crystal	symmetry	case	functional	result
Al2AsGa2P3	P3m1	-	DFT-PBEsol	computed E_g^dir 1.333 eV
CuMnSe3Sr	P2_1/m	(010) surface plane, 7.8 Å film	SevenNet-l3i5 (machine-learned potential)	surface energy γ 0.33 J/m2
AsGaInSb	Pmm2	neutral In(Ga) defect (site 3 of 3), 24-atom cell, from the pure elements	DFT (r2SCAN)	formation enthalpy 0.01 eV
Al2Ga3InN4P2	C2	-	SevenNet-l3i5 (machine-learned potential)	bulk modulus 109 GPa